| formula | space group | case | functional | remark | result |
|---|---|---|---|---|---|
| Br2ICl | C2/m | - | PBEsol+D3(BJ) | doubtful: it includes the strain energy of another functional's geometry | mixing enthalpy with respect to Cmcm BrCl and Cmcm BrI -11.69 meV/atom |
| Rh$_3$Cu$_3$Ni$_2$ | Amm2 | - | r2SCAN | - | density of states within about 0.4 eV of the Fermi energy 1.067 states/eV per atom; spin polarisation near the Fermi level -42.06 %; max. atomic spin moment m$_s$ 0.819 μ_B |
| ordered In$_{0.8}$Ga$_{0.2}$P | I$\bar{4}$ | - | PET-MAD-S 1.6+D3(BJ) (machine-learned potential) | without LO-TO splitting | maximum zone-center phonon frequency (no LO-TO splitting) 354 cm⁻¹ |
| NiPt | P2/m | neutral Pt$_\text{Ni}$ (next to 6 Ni and 6 Pt), 36 atoms/cell | PBEsol | - | density of states within about 0.4 eV of the Fermi energy 1.482 states/eV per atom; spin polarisation near the Fermi level -36.33 %; total magnetization of the cell 17.08 μ_B; max. atomic spin moment m$_s$ 0.748 μ_B |
| Zr3GaO | Cmcm | neutral Zr vacancy (14-fold site), 30-atom cell, from the pure elements | PBEsol | - | formation enthalpy 2.6 eV |
| strontium nickelate (SrNiO$_3$) | P6$_3$mc | (10$\bar{1}$0) slab, 9.3 Å thick film | PET-OMAD-S+D3(BJ) (machine-learned potential) | - | surface energy σ 1.0 J/m^2 |
| Ba$_2$LiAg$_3$Ge$_4$ | P$\bar{4}$m2 | - | r2SCAN | - | atomic volume 23 Å³/atom |
| Mg2Pt4Pd2B | - | (101) film, about 9 Å thick ({111} on the underlying cubic axes), with Hg for the outermost Mg | BEEF-vdW | doubtful | density of states within about 0.2 eV of the Fermi energy 0.518 states/eV per atom |